compound, system, method, remark, "binding energy (positive if bound) relative to a free SH radical, charge 0 before and after [eV]", "SH binding energy (positive = bound), free-radical reference, Fermi level at the top of the In0.5Ga0.5As valence band [eV]", "ΔE_b (positive if bound) vs. free •SH, E_F = (E_VBM + E_CBM)/2 of In0.5Ga0.5As [eV]", "E_b(SH) relative to the isolated SH radical, E_b > 0 if bound, E_F = E_C of In0.5Ga0.5As [eV]"
"As dangling bond (backed by one Al, one Ga and one In) with added SH near the interface of Al2O3 on As-terminated In0.5Ga0.5As(001)", "1.1 Å into the In0.5Ga0.5As from interface 1, the upper As-terminated (001) face of In0.5Ga0.5As against Al2O3", HSE06, "one site in one model; the site was built around H, so may be tight; a lower structure may be missing; the passivant doesn't stay bonded at the defect; the defect moves or rebonds away from this site; not checked against measurements", 2.30, 1.74, 2.00, 2.26